4H-SiC(0001):OH (1 OH per top Si), band of the Si-O stretch of OH bonded to Si (the lower in wavenumber of 2 such; 11 modes per cell), supercell cross-section 1.0 nm²
functional: r2SCAN+rVV10
remark: an idealized termination
harmonic freq. (intensity-weighted avg.): 854 1/cm
harmonic vibrational frequency upon H-to-D isotopic substitution: 852 1/cm

amorphous SiO₂ surface carrying 4.1 × 10¹⁴ OH/cm², band of the symmetric Si-Cl stretch of Cl bonded to Si (one mode per cell) at the reacting site after the step O-H* + SiHCl3 → O-SiHCl2* + HCl, supercell cross-section 1.5 nm²
functional: PBEsol
remark: such values missed their lab check in r2SCAN+rVV10; one small patch, and a learned potential made the glass; the product may have lower forms; less sure, as it couples to atoms that were held
harmonic frequency ω: 491 1/cm